Crystal; System; Method; Remark; Bader charge of Hf (ground state) [e]; Bader charge of Hf (with the core hole, counting its charge) [e]
bare monoclinic HfO2(001); "surface Hf atom (bonded to 6 O, and to O of the adsorbate; 1.1 Å below the adsorbate-free surface's top heavy atom) beside intact adsorbed MeOH, coverage 0.95 per nm²"; r2SCAN on r2SCAN+rVV10 geometries; "the surface is metastable, as it has a lower form; at best metastable, as a reacted form is lower"; 2.60; 2.74